Simulation summary

Formula	Symmetry	System	Theory	Result
CGe<sub>4</sub>Si<sub>5</sub>	I-4m2	+2.4% shear strain between [110] and [001]	GFN1-xTB (tight binding)	calculated smallest direct gap 0.240 eV
InGaAl2N4	P-42m	+2% biaxial strain in the (001) plane, other dimensions held	DSH	calculated smallest direct gap 3.216 eV
ordered CdPbSe<sub>0.5</sub>Te<sub>1.5</sub>	R3m	-	DFT (LDA)	calculated smallest direct gap 1.003 eV
Al<sub>2</sub>GaSb<sub>3</sub>	P3m1	at 8 GPa	GW (G0W0 from PBE)	calculated smallest direct gap 1.540 eV
Mg<sub>4</sub>S<sub>3</sub>Se<sub>3</sub>Zn<sub>2</sub>	P3m1	on the lattice of Cd4Zn2S3Se3	DFT-HSE06	calculated smallest direct gap 2.918 eV
Li<sub>2</sub>SnF<sub>6</sub> (lithium hexafluorostannate)	P-31m	-	sX-LDA	calculated smallest direct gap 8.630 eV
ordered In<sub>0.25</sub>Al<sub>0.75</sub>Sb	P3m1	+3% biaxial strain in the (11-20) plane, other dimensions held	PBE0	calculated smallest direct gap 1.578 eV; strain energy per atom 21.15 meV/atom; average in-plane stress (σ<sub>xx</sub> + σ<sub>yy</sub>)/2 (tensile > 0) 3.462 GPa
Zn4SeTe3	R3m	-	PBEsol+D3(BJ)+U	calculated smallest direct gap 1.047 eV
ordered Mg<sub>0.5</sub>Cd<sub>0.5</sub>S<sub>0.25</sub>Te<sub>0.75</sub>	Cm	-3.6% biaxial strain in the (001) plane	BEEF-vdW	calculated smallest direct gap 1.091 eV
Hg6SeTe5	P-4m2	-	B3PW91	calculated smallest direct gap 0.514 eV
HgZn3Se3Te	P3m1	-	M06-SX	calculated smallest direct gap 0.343 eV
ordered Cs<sub>0.5</sub>Rb<sub>0.5</sub>CdP	P-3m1	on the lattice of CsKCd2P2	DFT-HSE06	calculated smallest direct gap 0.997 eV